Crystal & Space group & System & Theory & Result \\
\hline
Sn8MgCa2 & P4/mmm & - & r²SCAN & states at the Fermi level per eV per atom of its element (Ca 3d) 0.29; states at the Fermi level per eV per atom of its element (Sn 5s) 0.068; states at the Fermi level per eV per atom of its element (Sn 5p) 0.40 \\
Ru2SrGe2B & P4/mmm & 99Ru Mössbauer effect & r²SCAN & isomer shift against Ru metal (Ru) -0.42 mm/s; quadrupole coupling (Ru) 0.40 mm/s; field gradient Vzz (Ru) 5.21 ×10²¹ V/m²; field gradient's asymmetry (Ru) 0.30 \\
Au2Sb3 & R-3m & 121Sb Mössbauer effect & r²SCAN & mean isomer shift against InSb -2.05 mm/s \\
Ga6Nb10C & P-31m & - & r²SCAN & plasma frequency 3.00 eV; rms Fermi velocity 2.95 ×10⁵ m/s; resistivity times mean free path 18.9 ×10⁻¹⁶ Ω m²; lowest plasma frequency 2.07 eV; highest plasma frequency 4.29 eV; resistivity times mean free path along best axis 10.5 ×10⁻¹⁶ Ω m² \\